First-principles data

| formula | symmetry | method | electron-phonon coupling λ in r2SCAN |
|---|---|---|---|
| CaNiCuP2 | I-4m2 | linear response in r²SCAN | 0.21 |
| Co3BeSi4 | R-3m | linear response in r²SCAN | 0.39 |
| Sc6O5N | P-3m1 | linear response in r²SCAN | 1.07 |
| Sc3S4 | Cmmm | linear response in r²SCAN | 0.23 |
| NdZn3Pb | I4mm, #107 | linear response in r²SCAN | 0.39 |
| LaMg12 | I4/mmm, #139 | linear response in r²SCAN | 0.20 |
| LiLaMg2 | P42/mmc | linear response in r²SCAN | 0.22 |
| LaBi2 | Pnnm, #58 | linear response in r²SCAN | 0.47 |
| MgMo2N3 | P6_3/mmc, #194 | linear response in r²SCAN | 0.40 |
| NdBi2 | Cmce, #64 | linear response in r²SCAN | 0.35 |
| Cu7Ge2 | P-62m, #189 | linear response in r²SCAN | 0.30 |
| Sc3SiB5 | R32, #155 | linear response in r²SCAN | 0.29 |
| Ti3C2Se | P-3m1 | linear response in r²SCAN | 0.26 |
| Ti4SiC3 | P6_3/mmc, #194 | linear response in r²SCAN | 0.49 |
| TlCu2Se2 | I4/mmm, #139 | linear response in r²SCAN | 0.27 |
| TaPdPt2 | Pmmn | linear response in r²SCAN | 0.27 |
| Mg2AgB3 | Cmcm, #63 | linear response in r²SCAN | 0.40 |
| Hf3TiNbN5 | Cm, #8 | linear response in r²SCAN | 0.88 |